Computed values

LaY3N4 (Cmmm) (ε_biax = +1% in the (001) plane) was studied in DFT-PBEsol, where its strain energy equals 3.152 meV per atom and its average in-plane normal stress (+ tensile, − compressive) equals 3.322 GPa.